{"formula": "β-cristobalite silicon dioxide", "sg": "No. 122", "case": "(100) plane strained biaxially by -2.4%", "measured": "SiO2 (amorphous): electron mass 0.5 m_e (film, tunnelling effective mass, thermally grown thin oxide, Fowler-Nordheim tunnelling)", "xc": "HSE06", "electron band mass [m_0]": 0.54}
{"formula": "trigonal AcMnTeO₆", "sg": "No. 149", "xc": "HSE03", "remark": "doubtful: the run may have ended in a false, metastable or unconverged electronic or spin state", "computed energy gap [eV]": 0.00}
{"formula": "Mn3Cu2IrSi6", "sg": "C2/m", "xc": "PBEsol", "remark": "without LO-TO splitting", "highest phonon wavenumber at q = 0 (without LO–TO splitting) [1/cm]": 364}
{"formula": "tetragonal Mn₂Ga₅", "sg": "No. 127", "case": "-4.5% (001) biaxial strain, out-of-plane dimension fixed", "xc": "PBEsol+DMFT", "largest long-lived d-shell local moment in the paramagnetic state [μB]": 1.726, "maximum short-time (τ = 0) d-shell moment [μB]": 2.487}